CdPbTa$_{2}$O$_{7}$ (space group Imma, #74) by LC-ωPBE (remark: doubtful: it includes the strain energy of another functional's geometry) => energy of mixing from Pb2Ta2O7 and Cd2Ta2O7 in the Fd-3m structure -33.95 meV/atom